Compound & Case & Functional & Remark & O-O bond length [Å] & Highest harmonic wavenumber of the defect's atoms, with the host held [cm-1] & Mean Bader charge of that O [e] \\
\hline
an interstitial O2 molecule in amorphous In-Ga oxide (In:Ga = 1:5) & charge 0, as a triplet O2 molecule, with O bonded to In at 2.55 Å, and O bonded to no metal & r²SCAN & a learned potential made the glass & 1.213 & 1496 & -0.08 \\
oxygen interstitial defect in amorphous In-Ga-Zn oxide of metal composition In:Ga:Zn = 3:1:2 & charge 0, as a peroxide ion, with O bonded to Zn at 1.99 Å, In at 2.29 Å, In at 2.36 Å, and O bonded to In at 2.15 Å, In at 2.48 Å & r²SCAN & a learned potential made the glass & 1.489 & 847 & -0.71 \\